Formula  Space group  Method  Remark  Result
BiNi2TiO6  No. 146  r2SCAN+U+rVV10  -  volumetric mass density 7.03 g/cm3; formation energy with respect to competing phases 50 meV/atom
LuSAG (Lu3Sc2Al3O12)  -  r²SCAN  -  modulus of rigidity (G) 92 GPa; elastic modulus 235 GPa
Li2IrTeSe5  No. 1  r²SCAN  the magnetic order is undecided  net magnetization 0.08 μ_B/atom
(11-20) rhombohedral BiAlO3 surface  No. 161  r²SCAN  perhaps lowered by a distortion  surface formation energy 0.98 J m⁻²